crystal  space group  theory  remark  alloy formation enthalpy from the Cmc21 parent compounds Si2N2O and Si2As2O [meV atom⁻¹]
Si4AsN3O2  No. 1  HSE06  doubtful: the cell and its end members may not have kept one structure  192.3